DFT results

Calculations on the (101) surface of NbV5W4 (P4/mmm) (12.0 Å film) with r2SCAN meta-GGA yield an electron work function of 3.9 eV.
Calculations on gold substituting for silver in Ag₃Te (Pm-3m, No. 221) (sublattice concentration 1/24) with r2SCAN meta-GGA yield an electronic density of states near the Fermi level (within about 0.4 eV) of 0.211 states/eV per atom.